HSE06 run on Ga replacing As near the interface between an Al₂O₃ overlayer and In₀.₅Ga₀.₅As(110), In₀.₅Ga₀.₅As side of interface 1 (upper (110) face, against Al₂O₃), 5.1 Å deep, coordinated by 2 Ga + 2 In (remark: one site in one model; one charge is only metastable; this method missed its lab check; includes rebonding) finished: optical (vertical) defect level for charge +1 → 0, referenced to the valence band edge of In₀.₅Ga₀.₅As = 0.23 eV, lattice relaxation energy following the vertical +1 → 0 transition = 0.33 eV, configuration-coordinate difference ΔQ between the +1 and 0 charge states = 9.8 amu^½ Å
HSE06 run on In on P's site near the interface of pseudomorphic In0.5Ga0.5As on InP(001), 2.1 Å into the InP from interface 1, at a site bonded to 4 In (remark: one site in one model; this method missed its lab check) finished: optical (vertical) defect level for charge 0 → -1, referenced to the valence band edge of In₀.₅Ga₀.₅As = 0.80 eV, lattice relaxation energy following the vertical 0 → -1 transition = 0.32 eV, optical (vertical) defect level for charge -1 → 0, referenced to the valence band edge of In₀.₅Ga₀.₅As = 0.29 eV, lattice relaxation energy following the vertical -1 → 0 transition = 0.20 eV, configuration-coordinate difference ΔQ between the 0 and -1 charge states = 3.9 amu^½ Å